Computed values

HISS + transition-state theory with a kT/h prefactor gives missing O atom near the interface of amorphous HfO2 with amorphous SiO2, atomistic model 2 (1.2 Å into the amorphous SiO2 from interface 1, total charge 0, reaction: Si-Si + H2 → Si-H + H-Si) (remark: one path at one site in one model; an end point may not be fully relaxed; may include a change elsewhere in the stack; not checked against measurements) a log10 of the zero-point-corrected forward rate per second (at 125 °C) of -21.3 and a log10 of the zero-point-corrected forward rate per second (at 400 °C) of -7.1.
r2SCAN meta-GGA gives vacancy-mediated Ta diffusion in hexagonal titanium diboride [P6/mmm, hexagonal] (on the Ti sublattice, in a pair with one Ti vacancy) (remark: not checked against measurements; may not be converged with the cell's size) a solute-vacancy binding energy (positive if they attract) of 0.30 eV.
TASK on r2SCAN+rVV10 geometries predicts that a ferroelectric Pca2_1 Hf0.5Zr0.5O2(001) film sandwiched between W(110) electrodes under short-circuit conditions (8-cation-plane ordered alloy film, ε_biaxial = +2%, W (bcc) strained to match, abrupt contacts, single-domain state, P vs. cubic fluorite) (remark: the same calculation in r2SCAN+rVV10 missed its lab check; includes any change in the interface's bonding) has a change in the electron barrier on polarization switching (pointing away from the electrode minus toward it) of -0.68 eV.
HSE06 ΔSCF on r2SCAN geometries gives an O atom (neighbours Ga at 1.84 Å (which has 4 O), Ga at 1.88 Å (5 O), Zn at 1.94 Å (5 O); 2.48 Å from the defect) at interstitial H (charge -1; as H on metal; nearest metals Ga at 1.7 Å, Ga at 1.8 Å, Ga at 2.7 Å, Ga at 2.9 Å and Zn at 3.2 Å) in a-InGaZnO (In:Ga:Zn = 1:4:1) (remark: not checked against measurements; a learned potential made the glass; usually not the lowest form at this charge; without the cell's charged background, about 0.2 eV higher per unit of positive charge) a core-level O 1s binding-energy shift (relative to its element's mean in the defect-free film) of -1.14 eV.
LC-ωPBE predicts that a threefold-coordinated Ge atom with one dangling bond and three Ge neighbours, near the interface between HfO2 and Ge(001) (0.6 Å into the Ge from interface 1, the upper (001) face of Ge against HfO2, total charge 0, reaction: Ge• + HCl → Ge-Cl + H) (remark: one path at one site in one model; the released atom ends up bonded, not free; an end point may not be fully relaxed; more than one step, with one saddle converged; the path dips below its start; not checked against measurements) has a forward barrier of 0.72 eV.
harmonic transition-state theory on optB88-vdW//rev-vdW-DF2 predicts that WBr5* dissociation into WBr4* and Br* on the Si-terminated (112) surface of tetragonal WSi2 with 7.2 preadsorbed H atoms per nm² (slab cell with a surface area of 1.24 nm²) (remark: the same calculation in rev-vdW-DF2 missed its lab check on clean surfaces' barriers; the layer rearranges into a higher form than its reference, and a lower one may exist; may be too fast, as any rise to the separated fragments isn't counted) has a log10 of the forward rate constant in s⁻¹ (200 °C) of 11.8, a log10 of the forward rate constant in s⁻¹ (300 °C) of 11.9 and a log10 of the forward rate constant in s⁻¹ (400 °C) of 12.0.
r2SCAN+rVV10 gives SiMe3(NMe2) adsorbed on GaAs(100)-(2×2), ending in As-S pairs (coverage 0.78 per nm², intact) a deformation energy of the surface of 0.04 eV, a deformation energy of the adsorbate of 0.07 eV, an interaction energy of the deformed adsorbate and surface of -0.78 eV and a nonlocal dispersion term of the adsorption energy of -0.46 eV.
DFT-LDA predicts that Ca/Ta co-doped tetragonal HfO2 (P42/nmc) with 3.12% Ca and 6.25% Ta on the cation sites (zero external stress, random alloy modelled by one Hf29Ta2CaO64 SQS) (remark: not checked against measurements; the tetragonal cell is distorted, and is tetragonal only on average) has a shortest edge of the pseudocubic cell of 5.032 Å, a middle edge of the pseudocubic cell of 5.037 Å and a longest edge of the pseudocubic cell of 5.078 Å.
LAK on r2SCAN geometries gives a Ga atom (bonded to 4 O; 3.70 Å from the defect) at an O vacancy holding one H (charge -1; as H on metal; the missing O was bonded to 1 In, 1 Ga and 1 Zn; nearest metals In at 1.6 Å, Zn at 1.9 Å, Ga at 2.1 Å, Ga at 3.1 Å and Ga at 3.3 Å) in a-InGaZnO (In:Ga:Zn = 1:2:1) (remark: such values missed their lab check; a learned potential made the glass; it may ionize in a larger cell; metals trap two of the electrons, and in HSE06 such forms are almost never as stable as charge +1; includes a lasting rearrangement of the glass) a quadrupole coupling C_Q of ⁷¹Ga of 15.1 MHz.
r2SCAN+rVV10 predicts that a C atom (bonded to 3 H and N; C-N 1.49 Å; one of 2 alike) of intact adsorbed ZrCp(NMe2)3 on β-Si3N4 (0001) surface without adsorbates (areal coverage of 0.67 per square nanometer) (remark: the surface is metastable, as it has a lower form; partly dissociated, with a bond stretched by over 18%) has a bond length C-H of 1.09 Å and a height above the adsorbate-free surface's top heavy atom of 2.4 Å.
r2SCAN meta-GGA gives an H atom (neighbours Zn at 1.67 Å (which has 3 O), In at 2.18 Å (4 O); nearest O at 2.84 and 2.90 Å) at an O vacancy holding two H (charge +2; as one H on metal and a hydroxyl; the missing O was bonded to 2 In and 1 Zn; nearest metals Zn at 1.8 Å, In at 2.2 Å, In at 2.5 Å, In at 3.4 Å and In at 3.4 Å) in amorphous In-Zn-O with In:Zn = 5:1 (remark: such values missed their lab check, which had only other elements; a learned potential made the glass) a quadrupole coupling C_Q of ²H of 0.041 MHz and a field-gradient asymmetry η of 0.56.
HSE06 on r2SCAN geometries predicts that an In atom (neighbours O at 2.10, 2.12, 2.23, 2.24 and 2.26 Å; nearest metal Ga at 3.11 Å; 1.98 Å from the defect) at an O vacancy with one H 3.6 Å away (charge 0; as H on metal; the missing O was bonded to 1 In, 1 Ga and 2 Zn; the metals nearest to the vacant site are In at 2.0 Å, In at 2.0 Å, Zn at 2.1 Å, Ga at 2.6 Å and Zn at 3.3 Å) in a-InGaZnO (In:Ga:Zn = 1:1:2) (remark: a learned potential made the glass; it may ionize in a larger cell; this form is never the stable one in HSE06) has a net s spin on the atom (in its PAW sphere) of 0.053 electrons, a net p spin on the atom (in its PAW sphere) of 0.031 electrons and a net d spin on the atom (in its PAW sphere) of 0.010 electrons.